Computed values

1. monoclinic CdCu₂GeTe₃S (space group Cm): r²SCAN net magnetization 0.00 Bohr magnetons per atom
2. SbTeSe3 (space group P21/m): optB86b-vdW net magnetization 0.00 Bohr magnetons per atom
3. monoclinic Sn₇RhZn₈Cu₈Ag₈Se₃₂ (space group C2): r²SCAN+rVV10 net magnetization 0.00 Bohr magnetons per atom
4. Pt5Cu6 (space group R-3m): r²SCAN net magnetization 0.00 Bohr magnetons per atom
5. Ni7P4 (space group P-6m2): r²SCAN net magnetization 0.00 Bohr magnetons per atom
6. mullite-type Al₂Fe₂Bi₂O₉: r²SCAN net magnetization 0.00 Bohr magnetons per atom
7. triclinic Zr₁₅AuPb₁₆O₄₈ (space group P1): r²SCAN (remark: the magnetic order is undecided) net magnetization 0.01 Bohr magnetons per atom
8. Ra2ZrS4 (space group I4/mmm): r²SCAN net magnetization 0.00 Bohr magnetons per atom
9. NiIr3Sb8 (space group P2/m): r²SCAN net magnetization 0.00 Bohr magnetons per atom
10. monoclinic Mo₂Ba₃O₈ (space group C2): r²SCAN+U net magnetization 0.00 Bohr magnetons per atom
11. α-Ta2C (space group P-3m1): rev-vdW-DF2 net magnetization 0.00 Bohr magnetons per atom
12. CaLaFeO4 (space group I4mm): HSE net magnetization 0.00 Bohr magnetons per atom